Computed values

compound, space group, system, functional, result
orthorhombic ZrTiSi2, Pmn2_1, "biaxial ε∥ = -2.4%, (001) plane", PBE, longest distance from Zr to its first shell of neighbours 2.923 Å; strain normal to the (001) plane 1.284 %
monoclinic ZrTi3O8, C2/m, "biaxial ε∥ = +1%, (001) plane", LDA, longest distance from Zr to its first shell of neighbours 2.070 Å; strain normal to the (001) plane -1.286 %
ZrNbSi2, Pmmm, at 5 GPa, PBEsol, longest distance from Zr to its first shell of neighbours 2.969 Å; change in volume -3.280 %
Pb3ZrTi2O9, Pmm2, -, PBEsol, longest distance from Zr to its first shell of neighbours 2.307 Å
monoclinic ZrSnS4, P2/m, under 1 GPa, PBE+D3(BJ), longest distance from Zr to its first shell of neighbours 2.597 Å; change in volume -2.734 %
monoclinic zirconium tetraiodide, C2/c, "biaxial ε∥ = -0.75%, (001) plane", PBE+D3(BJ), longest distance from Zr to its first shell of neighbours 3.025 Å; strain normal to the (001) plane 0.300 %
orthorhombic BaPbZr2O6, Pmm2, -, PBEsol, longest distance from Zr to its first shell of neighbours 2.177 Å
orthorhombic CaZrSi2, Amm2, "biaxial ε∥ = -1%, (001) plane", PBEsol, longest distance from Zr to its first shell of neighbours 3.070 Å; strain normal to the (001) plane 0.533 %